First-principles data

At the DFT-r2SCAN level, the (111) facet of Nb6GeSb (Pm-3) shows a work function Φ of 3.75 eV.
According to DFT-r2SCAN, the (001) facet of Li2Ti3Ag4Cd (P4/mmm) (another termination) has a work function Φ of 3.96 eV.
According to DFT-r2SCAN, the (210) facet of NbNiB2 (Pnma) (nonmagnetic calculation) has a work function Φ of 4.66 eV.
At the DFT-r2SCAN level, the (113) surface of PrPd2Ag7 (P4/mmm) shows a work function Φ of 3.91 eV.